aluminum diboride (P6/mmm); PBEsol+SOC; near-Fermi-level density of states (DOS, window half-width ≈ 0.4 eV): 0.127 states/eV per atom
Pd2AgSn (Fm-3m), Ni(Pd), Ni doping level: 6.25%; hybrid DFT (HSE06); near-Fermi-level density of states (DOS, window half-width ≈ 0.4 eV): 0.285 states/eV per atom
V5Pd7 (C2/m), neutral V vacancy (next to 8 Pd and 4 V), 36-atom cell; DFT (PBEsol); near-Fermi-level density of states (DOS, window half-width ≈ 0.4 eV): 0.996 states/eV per atom; electron spin polarization in an energy window around EF: 0.94 %; total spin magnetic moment of the cell: 2.199 Bohr magnetons; highest spin magnetic moment among all atomic sites: 0.783 Bohr magnetons
YPd6Sb4 (P-6m2); HSE12s; near-Fermi-level density of states (DOS, window half-width ≈ 0.4 eV): 0.337 states/eV per atom